{"formula": "Hf3GeO8", "sg": "P2", "xc": "r2SCAN, for one domain at 0 K", "size of the longitudinal piezoelectric coefficient d along c [pC/N]": 0.0}
{"formula": "CuHgSeCl", "sg": "Pbam", "xc": "r2SCAN+D4", "mean electron mass [m_e]": 0.36}